amorphous GaZnO_x (Ga/Zn = 5/1), O atom (bonded to 3 Ga; 3.63 Å from the defect) at interstitial H (charge +1; as a hydroxyl; nearest metals Ga at 2.5 Å, Ga at 2.6 Å, Ga at 3.1 Å, Ga at 3.4 Å and Ga at 3.5 Å) by LAK on r2SCAN geometries (remark: such values missed their lab check; a learned potential made the glass) => ¹⁷O C_Q 5.64 MHz
the Σ3 (22-1)/(001)[1-10] asymmetric tilt grain boundary in fcc Cu, pulled along its normal at 0 K with the lateral lattice held, 42-site bicrystal 2.5 Å across at its narrowest with boundaries 13 Å apart, 450 eV cutoff by GGA-PBEsol (remark: not checked against measurements; usually a few % past an instability) => ideal tensile strength (maximum normal stress) 22.7 GPa
wurtzite Al0.67Sc0.33N co-doped with Ca (8.33% of cation sites) and Ti (8.33% of cation sites), stress-free, Al24Sc16Ti4Ca4N48 SQS supercell, one configuration, monodomain by r2SCAN+rVV10 (remark: not checked against measurements) => C11 270 GPa, C12 152 GPa, C13 130 GPa, C33 160 GPa, C44 97 GPa
the aqueous cleavage of the Si-N bond of Si(NH2)3-NH2 (a cluster model of silicon nitride) by H3PO4, 6 further explicit waters, etchant at 1 mol/L, associative path by LC-ωPBE-D3(BJ)/SMD//B3LYP-D4 (remark: this method missed its lab check; the change with temperature is unreliable; ωB97M-V's Si-N barriers are far below those from measured etch rates) => base-10 logarithm of the per-bond Eyring rate in s⁻¹ at 80 °C and an etchant concentration of 1 mol L⁻¹ 6.0, base-10 logarithm of the per-bond Eyring rate in s⁻¹ at 160 °C and an etchant concentration of 1 mol L⁻¹ 7.7